DFT results

A surface O atom (bonded to Ti, and to Ti of the adsorbate; 0.1 Å above the adsorbate-free surface's top heavy atom) beside the adsorbed product of the step O-TiF3* + H2O → O-TiF2(OH)* + HF (earlier: TiF4 binds at O-H and loses F as HF) on OH-terminated anatase TiO₂(001) (4.7 terminal OH nm⁻²) (coverage 0.78 per nm²) was studied in r2SCAN+rVV10 (remark: the real surface's full reconstruction is left out; the product may have lower forms), where its r(O-Ti) equals 1.79 angstrom and its surface–adsorbate O–Ti bond length equals 1.80 angstrom.